{"compound": "SnWMo2O8", "space_group": "P-1", "method": "HSE06", "free path beyond which half of the heat is carried at 300 K by the Boltzmann equation in HSE06 [nm]": 87.0, "share of the heat-carrying phonons' scattering that is by four-phonon collisions at 300 K by the Boltzmann equation in HSE06 [%]": 2.1}